DFT results

r2SCAN ΔSCF on HSE06 geometries gives a Si atom (bonded to 1 H at 1.53 Å, 1 O at 1.72 Å and 3 Si at 2.33 to 2.50 Å; bonded to the added H; 0.4 Å into the Si from the interface) at interstitial H (charge -1; 0.5 Å into the amorphous SiO2 from the interface) in a stack of SiO2 on Si(111) (remark: atoms' shifts narrowly missed their lab check; one small model of the interface; the frozen core made Si's shifts 12% too large in test molecules) a Si 2p core-level binding-energy shift ΔEB from the average peak position inside the pristine silicon of 0.04 eV. HSE06 ΔSCF predicts that a Si atom (bonded to 3 O at 1.62 to 1.65 Å and 1 C at 1.84 Å; 0.6 Å into the amorphous SiO2 from the interface) in a stack of SiO2 on 4H-SiC(11-20) (remark: atoms' shifts narrowly missed their lab check; one small model of the interface; the frozen core made Si's shifts 12% too large in test molecules; includes this model's interface dipole) has a ΔEB(Si 2p) referenced to the average line position inside the 4H-SiC layer of 1.70 eV. HSE06 ΔSCF on r2SCAN geometries predicts that an O–F defect pair (O_i–F_i) in Si (silicon) (charge -1, atom: Si with 1 O at 1.65 Å, 1 F at 1.84 Å and 3 Si at 2.34 to 2.42 Å, 1.7 Å from the defect) (remark: such values missed their lab check; one k-point can split like atoms by about 0.3 eV; the frozen core may make Si's shifts 10 to 20% too large) has a Si 2p core-level shift relative to the perfect crystal of 0.40 eV.